Calculated properties

PBE-D3 predicts that Ag on B in CHA-type silica with 1 Ge has a CO binding energy of 103 kJ/mol, a CO₂ binding energy of 33.5 kJ/mol, a D_calc of 1.82 g/cm³ and a D_f of 3.2 Å.